DFT results

crystal & space group & system & theory & remark & work function [eV] & expt. \\
\hline
Nb$_2$Cr$_2$CN & P4mm, #99 & (110)-oriented surface, 8.6 Å thick film & WC & - & 4.00 & - \\
TaSnSe4 & P2/m & sheet, 2 layers & LDA & - & 5.48 & - \\
LaTe3 & - & neutral La vacancy in a sheet, 32-atom cell & r2SCAN & - & 5.56 & - \\
CdFeBr$_4$ & C2/m, #12 & atomically thin sheet, layer count 1 & LDA & - & 5.52 & - \\
ThGaSi & I-4m2 & (100) surface, 4.2 Å film & r2SCAN & - & 3.62 & - \\
L12 Fe$_3$Pd & - & (111)-oriented surface, 4.2 Å thick film & vdW-DF & - & 4.60 & - \\
Ag & - & (111)-oriented surface, 9.6 Å thick film & RPBE & - & 4.24 & work function 4.5 eV (single crystal, (111) face, 298 K, UPS secondary electron cutoff) \\
Nb$_4$CoSi & P4/mcc, #124 & (101)-oriented surface, 7.7 Å thick film & PBEsol & - & 4.17 & - \\
NbP & I4$_1$md, #109 & (110)-oriented surface, 10.6 Å thick film & PBEsol & - & 3.95 & - \\
Ag$_2$CuSn & Pmmn, #59 & (100)-oriented surface, 7.1 Å thick film & RPBE & - & 4.14 & - \\
rhombohedral Bi & R-3m & (0001) surface, 15.5 Å film & PBE & - & 3.82 & Bi (A7, R-3m): work function 4.28 eV (thermionic) \\
FeB-type ZrGe & - & (100)-oriented surface, 10.5 Å thick film & PBEsol & - & 2.82 & - \\
NbAs2 & C2/m & (100) surface, 4.1 Å film & rSCAN & - & 5.18 & - \\
Mn$_3$As$_2$ & C2/m, #12 & (010)-oriented surface, 3.5 Å thick film & PBEsol & - & 4.44 & - \\
NbZrS$_2$Te$_2$ & P2/m, #10 & atomically thin sheet, layer count 1 & rev-vdW-DF2 & - & 4.91 & - \\
BiTaSe4 & - & sheet & WC & - & 5.54 & - \\
HfTiN2 & P-3m1 & (10-10) surface, 5.3 Å film & r2SCAN & - & 3.99 & - \\
rock-salt AlAs & - & (110)-oriented surface, 13.0 Å thick film & PBEsol & - & 4.76 & - \\
SnGeO4 & - & (010) film, about 7 Å thick (on the ordered crystal's own axes), with S for the outermost O & PBEsol & - & 5.62 & - \\
ordered Ta$_{0.5}$Nb$_{0.5}$P$_2$ & Cm, #8 & (010)-oriented surface, 4.9 Å thick film & PW91 & - & 4.17 & - \\
Ni$_2$InBi & Pmn2$_1$, #31 & (100)-oriented surface, 6.0 Å thick film & PBEsol & - & 4.46 & - \\
YFe$_2$Si$_2$ & I4/mmm, #139 & (100)-oriented surface, 3.9 Å thick film & PBEsol & doubtful & 4.37 & - \\
TiGeSi & Fdd2, #43 & (010)-oriented surface, 10.8 Å thick film & rev-vdW-DF2 & - & 4.22 & - \\
CoSe & P4/nmm, #129 & atomically thin sheet, 3 ML & LDA & - & 4.05 & - \\